As2S2Se in R3m, +1% biaxial strain in the (0001) plane, other dimensions held; r2SCAN+D3(BJ); hole mass (harmonic mean over directions): 0.441 m_e; energy relative to the unstrained cell: 2.005 meV/atom; mean in-plane stress, positive in tension: 1.586 GPa
CS14 in No. 166, at 3 gigapascals; r2SCAN+D3(BJ); hole mass (harmonic mean over directions): 2.668 m_e